Q: What does PBE+D3 give for F4 Pb1 (space group I4/mmm, #139) (remark: doubtful)?
A: The orientationally averaged effective hole mass (harmonic average) is 3.550 mₑ.

Task: estimate the DFT-PBE result for O3 Si1 Zn1 (space group R32, #155) (remark: doubtful).
Answer: orientationally averaged effective hole mass (harmonic average) 1.335 mₑ